Crystal; Space group; Functional; Formation energy from the elements [eV atom⁻¹]
Ni15Mg2Sr2; #166; r²SCAN; -0.01
Pt2Mg4CaSr; #38; r²SCAN; -0.65
Ti5InGa2; I4/mcm; r²SCAN; -0.35
LaTcSi; P4/nmm; r²SCAN; -0.64
Pt2RhSc; #123; r²SCAN; -0.98
CeTlLiSe3; #11; r2SCAN+rVV10; -1.36
2H-CoBaO3; #194; r2SCAN+U; -1.96
PuMn2CsCl8; #148; r2SCAN+U; -1.98
V2RbPS10; #7; r2SCAN+rVV10; -0.77
Li2Mn2Br7; C2/m; r2SCAN+U+rVV10; -1.20
In2Mg2S5; #160; r2SCAN+rVV10; -1.08
Eu3Se2O6Cl2; #5; r²SCAN; -2.20
La2Cu2O5; C2/m; r2SCAN+U; -2.44
Au3CaSr; #63; r²SCAN; -0.82
Sn3La5I; #193; r²SCAN; -1.02
Zn5Mg6Sr3; #59; r²SCAN; -0.14
La3Pd4Al4; Immm; r²SCAN; -0.88
K2PaOs3O12; R-3m; r²SCAN; -1.80
Ba2Zn5Si; Cmcm; r²SCAN; -0.23
Pu2UCa3N6; #12; r²SCAN; -1.53
GaPt5Mg; #123; r²SCAN; -0.53
MnAgO3; #204; r2SCAN+U; -1.13
InPt2SrSi; #129; r²SCAN; -0.94
Ir4ZrCa; #216; r²SCAN; -0.64